* beta-Si3N4, complex formed by carbon replacing nitrogen and phosphorus replacing silicon, charge 0, C1 symmetry: PBEsol at r²SCAN's lattice bond length r(C–P) in the defect centre 1.664 Å